Calculated properties

According to PBEsol, the O adatom on the (111) surface of platinum [No. 225] (stepped (332) slab, no reconstruction, step type: B (close-packed, triangular microfacet), terrace width: 12.8 Å, coverage: 1 O per 8.3 Å of step, site: fcc hollow at step, Pt coordination: 2 edge + 1 terrace) (remark: not checked against measurements) has an energy relative to its best terrace site of -0.27 eV. According to RPBE on rescaled PBEsol geometries, the H adatom on the (0001) surface of ruthenium [No. 194] ((01-19) vicinal slab, no reconstruction, alternating A/B steps, avg. terrace width 10.5 Å, coverage: 1 H per 8.1 Å of step, site: fcc at B step (close-packed, triangular microfacet), H-Ru bonds: 2 edge + 1 terrace) (remark: not checked against measurements) has an energy relative to its best terrace site of -0.04 eV. At the PBEsol level, the Cl adatom on the (111) surface of copper [No. 225] ((557) vicinal, no reconstruction, ⟨110⟩/{100} steps, terrace width 12.4 Å, Cl at step sites 7.6 Å apart along the edge, coordination: 2 Cu_edge + 1 Cu_terrace) (remark: not checked against measurements) shows an energy relative to its best terrace site of -0.29 eV.